Computed values

formula & symmetry & system & functional & softest optical mode frequency at q = 0 (negative if unstable) [cm-1] \\
\hline
AuGaSe$_{2}$ & No. 84 & (110) plane strained biaxially by +2%, remaining dimensions unchanged & PBEsol & 41.60 \\